- Al$_{4}$Mg(10-11) slab in R-3m, no. 166, 5.0 Å film: PBE γ$_{surf}$ 0.8 J/m2
- HfTiO4 in P21212, (010) surface, 5.1 Å film: rVV10 (remark: doubtful: it includes the strain energy of another functional's geometry) γ$_{surf}$ 1.4 J/m2
- Ag$_{3}$Sb(100) slab in Pmmn, no. 59, 9.6 Å film: PET-OMat-S (machine-learned potential) γ$_{surf}$ 0.4 J/m2
- GeSiCSn(11-20) slab in P3m1, no. 156, 7.4 Å film: RPBE (remark: doubtful: it includes the strain energy of another functional's geometry) γ$_{surf}$ 0.6 J/m2
- NiPtGeSi(110) slab in Pmc2$_{1}$, no. 26, 9.1 Å film: PW91 (remark: doubtful: it includes the strain energy of another functional's geometry) γ$_{surf}$ 1.0 J/m2
- RuMo(11-20) slab in P-6m2, no. 187, 8.2 Å film: PBEsol γ$_{surf}$ 3.0 J/m2
- Zr3TiN2 in Amm2, (010) surface, 7.7 Å film: PET-MAD-S 1.6 (machine-learned potential) γ$_{surf}$ 2.4 J/m2
- AlB2 in P6/mmm, (11-20) surface, 10.5 Å film: PBE (remark: doubtful: it includes the strain energy of another functional's geometry) γ$_{surf}$ 2.2 J/m2
- hcp Ni in P63/mmc, (10-10) surface, 17.2 Å film: PET-OMat-S (machine-learned potential) γ$_{surf}$ 2.1 J/m2 [measured: Ni (Fm-3m): mean surface energy 2.28 J/m²]
- Sn$_{4}$Cu(110) slab in Ccce, no. 68, 11.1 Å film: PBEsol γ$_{surf}$ 0.6 J/m2
- B33 NiZr(010) slab in Cmcm, no. 63, 19.7 Å film: PBEsol γ$_{surf}$ 1.8 J/m2
- CoMoTa$_{2}$(110) slab in Fm-3m, no. 225, 4.5 Å film: LDA (remark: doubtful: it includes the strain energy of another functional's geometry) γ$_{surf}$ 2.9 J/m2
- ordered AlP$_{0.2}$As$_{0.8}$(11-20) slab in R3m, no. 160, 8.0 Å film: PET-MAD-S 1.6 (machine-learned potential) γ$_{surf}$ 0.9 J/m2
- lanthanum copper oxyselenide (LaCuOSe) in P4/nmm, no. 129, (100) slab, 6.0 Å film: vdW-DF-C09 γ$_{surf}$ 1.1 J/m2
- ordered Sn$_{0.5}$Si$_{0.5}$O$_{2}$(100) slab in Pmn2$_{1}$, no. 31, 4.4 Å film: TPSS (remark: doubtful: it includes the strain energy of another functional's geometry) γ$_{surf}$ 1.6 J/m2
- monoclinic gallia(001) slab, 5.6 Å film: rev-vdW-DF2 (remark: doubtful: it includes the strain energy of another functional's geometry) γ$_{surf}$ 1.0 J/m2
- PdAuSn8 in C222, (100) surface, 6.6 Å film: r2SCAN γ$_{surf}$ 0.4 J/m2
- tantalum(V) oxide (Ta$_{2}$O$_{5}$) in Cmmm, no. 65, (010) slab, 13.1 Å film: PW91 (remark: doubtful: it includes the strain energy of another functional's geometry) γ$_{surf}$ 0.6 J/m2
- manganese phosphide (MnP) in Pnma, no. 62, (100) slab, 7.7 Å film: PBEsol γ$_{surf}$ 2.9 J/m2
- AgAu$_{5}$(110) slab in C2/m, no. 12, 8.2 Å film: PBEsol γ$_{surf}$ 1.3 J/m2
- Ga$_{3}$AsSb$_{2}$(100) slab in I-4m2, no. 119, 8.5 Å film: LDA (remark: doubtful: it includes the strain energy of another functional's geometry) γ$_{surf}$ 0.7 J/m2
- SrBi2O6 in P-31m, (11-20) surface, 11.1 Å film: PET-OMat-S (machine-learned potential) γ$_{surf}$ 0.9 J/m2
- gamma-tellurium dioxide(001) slab, 17.6 Å film: r²SCAN+D3(BJ) (remark: doubtful: it includes the strain energy of another functional's geometry) γ$_{surf}$ 0.7 J/m2
- ordered Ga$_{0.5}$Al$_{0.5}$As(100) slab in Pmn2$_{1}$, no. 31, 4.1 Å film: PET-OMat-S (machine-learned potential) γ$_{surf}$ 0.5 J/m2